- 63.9Nb2O5-36.1SiO2 glass (mol%): r2SCAN+rVV10 (remark: a learned potential made the glass) density 3.758 g/cm³, Young's modulus 61.7 GPa, mean coordination of the cations 5.12, mean bond length 1.888 Å, formation energy -2.85 eV/atom
- 60.3ZrO2-33.9HfO2-5.8Al2O3 glass (mol%): r2SCAN+rVV10 (remark: a learned potential made the glass) density 6.590 g/cm³, Young's modulus 146 GPa, mean coordination of the cations 6.25, mean bond length 2.094 Å, formation energy -3.64 eV/atom
- 43.1HfO2-19.8Al2O3-37.1ZrO2 glass (mol%): r2SCAN+rVV10 (remark: a learned potential made the glass) density 6.523 g/cm³, Young's modulus 152 GPa, mean coordination of the cations 5.98, mean bond length 2.043 Å, formation energy -3.54 eV/atom
- 54.2SnO2-20.8Ga2O3-18.1In2O3-6.9SiO2 glass (mol%): r2SCAN+rVV10 (remark: a learned potential made the glass) density 6.130 g/cm³, Young's modulus 116 GPa, mean coordination of the cations 5.37, mean bond length 2.031 Å, formation energy -1.89 eV/atom
- 57.5HfO2-14.9Y2O3-27.6SiO2 glass (mol%): r2SCAN+rVV10 (remark: a learned potential made the glass) density 6.732 g/cm³, Young's modulus 118 GPa, mean coordination of the cations 5.79, mean bond length 2.086 Å, formation energy -3.58 eV/atom
- 27.5Al2O3-37.7SiO2-17.4Y2O3-17.4HfO2 glass (mol%): r2SCAN+rVV10 (remark: a learned potential made the glass) density 4.365 g/cm³, Young's modulus 114 GPa, mean coordination of the cations 5.09, mean bond length 1.975 Å, formation energy -3.37 eV/atom
- 54.7HfO2-33.5TiO2-11.7Al2O3 glass (mol%): r2SCAN+rVV10 (remark: a learned potential made the glass) density 6.800 g/cm³, Young's modulus 144 GPa, mean coordination of the cations 5.85, mean bond length 2.009 Å, formation energy -3.50 eV/atom
- Ni50W50 glass: r2SCAN meta-GGA (remark: a learned potential made the glass) density 15.10 g/cm³, mean coordination 12.3, mean bond length 2.663 Å, formation energy 0.209 eV/atom